{"compound": "ordered Ag2Al0.5Ga0.5", "space_group": "Pm", "method": "DFT-PBEsol", "mean density of states in a window of roughly ±0.4 eV centred on EF [states/eV per atom]": 0.288, "energy relative to the composition-weighted average of Ag2Al and Ag2Ga in their Cmmm forms [meV/atom]": 1.455}
{"compound": "SrRh2Ga2", "space_group": "Cmme", "system": "silicon substitutional on gallium (4-fold site), 1 in 12", "method": "DFT-HSE06", "mean density of states in a window of roughly ±0.4 eV centred on EF [states/eV per atom]": 0.325}
{"compound": "Ag2In", "space_group": "I4_1/amd", "method": "vdW-DF2", "mean density of states in a window of roughly ±0.4 eV centred on EF [states/eV per atom]": 0.310}
{"compound": "Ba3FeTaNbO9", "space_group": "P3m1", "method": "PBEsol+SOC", "mean density of states in a window of roughly ±0.4 eV centred on EF [states/eV per atom]": 0.189, "highest spin magnetic moment among all atomic sites [μ_B]": 3.640, "max. abs. orbital moment on a single atom [μ_B]": 0.093}